Within r²SCAN+D3(BJ), a neutral gallium vacancy (site 5 of 8) in a sheet of ordered GaTe0.5Se0.25S0.25 (supercell size: 32 atoms, reference: pure elements) (remark: doubtful: it includes the strain energy of another functional's geometry) is found to have an E_form of 2.56 eV.
Within LDA, tungsten-site tantalum in WK2O3S in P-1 (1/4 substitution) is found to have a net magnetic moment of the simulation cell (spin only) of 1 μ_B and a maximum spin magnetic moment on a single atom of 0.487 μ_B.
W2AgErO8 in C2/m was studied in HSE06, where its computed HOMO-LUMO gap equals 4.416 eV and its maximum spin magnetic moment on a single atom equals 2.960 μ_B.
Within PBEsol, PdPtTeSe3 in Pc is found to have a lowest zone-center optical phonon frequency (negative if imaginary) of 24.63 cm-1.
CrMgRbF6 (11-20) in P312 (film 5.2 angstroms in thickness) was studied in PBEsol+U (remark: doubtful: it includes the strain energy of another functional's geometry), where its surface energy equals 0.75 J m⁻².
Ag substituting for Pt in Sr6RhPt in P-31c (1 in 4) was studied in optB88-vdW, where its substitution energy E_sub equals 1.59 eV.
Within HSE06, a neutral oxygen vacancy (next to 4 Ca and 2 Sr) in ordered Sr0.5Ca0.5O in P4/mmm (periodic cell with 32 atoms) is found to have a computed maximum bandgap in the neighbourhood of the Fermi energy of 3.090 eV and a computed HOMO-LUMO gap of 1.403 eV.
Within r2SCAN, Sc3P in Pnma is found to have an a-axis lattice constant of 6.788 Å, a lattice constant b of 8.437 Å and a c lattice constant of 5.766 Å.